DFT results

Crystal	Space group	Case	Theory	Remark	Site energy referenced to the most favourable position at the step [eV]
Cu	Fm-3m	adsorbed atomic O on the (111) surface, unreconstructed, with the A step (close-packed, with a square microfacet), on the vicinal (557) surface with terraces 12.4 Å wide, one O per 7.6 Å of step, with O at the step, in an hcp hollow, bonded to 2 Cu of the terrace and 1 Cu of the step's foot	PBEsol	not checked against measurements; on a coarse k-mesh; may be a saddle	0.44
ruthenium	#194	O adatom on the (0001) surface, unreconstructed, with the A step (close-packed, with a square microfacet), on the vicinal (01-19) surface with terraces 10.5 Å wide on average, between A and B steps in turn, one O per 8.1 Å of step, with O at the step, in an hcp hollow, bonded to 1 Ru of the terrace and 2 Ru of the step's foot	PBEsol	not checked against measurements; on a coarse k-mesh; may be a saddle	0.29
molybdenum	#229	N adatom on the (110) surface, unreconstructed vicinal (5 4 -1) surface, steps along [1-11], terrace width 11.5 Å, one N per 8.1 Å of step length, N at a step site, bound to 2 step-edge Mo	PBEsol	not checked against measurements; on a coarse k-mesh; may be a saddle	0.46
Ni	Fm-3m	adsorbed atomic S on the (111) surface, unreconstructed, with the A step (close-packed, with a square microfacet), on the vicinal (557) surface with terraces 12.0 Å wide, one S per 7.3 Å of step, with S at the step, in an hcp hollow, bonded to 2 Ni of the step's edge and 1 Ni of the terrace	PBEsol	not checked against measurements; on a coarse k-mesh; may be a saddle	0.47